- cristobalite-like GeSe2 (space group I-42d), Si on Ge's site: DD-RSH-CAM (remark: this charge state isn't settled) distance from the Si atom to its nearest neighbour, Se (charge 0) 2.27 Å, displacement of the Si atom from the lattice site (charge 0) 0.01 Å, distance from the Si atom to its nearest neighbour, Se (charge -2) 2.23 Å, displacement of the Si atom from the lattice site (charge -2) 0.13 Å
- GeAsSe (space group Pnna), interstitial Si: DFT-HSE06 distance from the Si atom to its nearest neighbour, Se (charge +4) 2.31 Å, distance from the Si atom to its nearest neighbour, As (charge +2) 2.36 Å, distance from the Si atom to its nearest neighbour, As (charge +1) 2.34 Å